Calculated properties

Task: estimate the r2SCAN+D3(BJ) result for Ca$_{2}$MgTeS$_{2}$ (Immm) (remark: doubtful: the cell and its end members may not have kept one structure).
Answer: mixing energy relative to Ca$_{2}$MgS$_{3}$ and Ca$_{2}$MgTe$_{3}$ in the Immm structure 66.88 meV atom⁻¹